{"formula": "zinc-blende Si₀.₅Ge₀.₅", "sg": "F-43m, no. 216", "case": "Fe on the Si site (FeSi), an ordered alloy, charge -2, spin 2, about Td symmetry, nucleus: Si with 4 Ge at 2.38 to 2.40 Å, 3.94 Å from the atom with the most spin, mean of 12 alike", "xc": "r2SCAN on HSE06 geometries", "remark": "rough, as it's sensitive to the k-mesh; the isotropic part lacks core polarization", "²⁹Si a_iso [MHz]": -6.70, "axial component b of the ²⁹Si hyperfine tensor (A∥ = a + 2b) [MHz]": -1.00}
{"formula": "germanium-I", "case": "interstitial P (Pᵢ), charge state -1, free-carrier scattering neglected, defect concentration 1 × 10²⁰ cm⁻³", "xc": "PBEsol (partly with r2SCAN force constants) + T-matrix and Boltzmann transport", "remark": "the same calculation in r2SCAN missed its lab check on dopants that give free carriers; rough, as its electronic state depends on the k-points; the host's gap nearly or wholly closes in this functional; rough, as an atom is too loosely held to be harmonic; sensitive to a small gap between the defect's levels", "κL reduction at 300 K [%]": 56, "extra thermal resistivity at T = 300 K [m K/kW]": 25}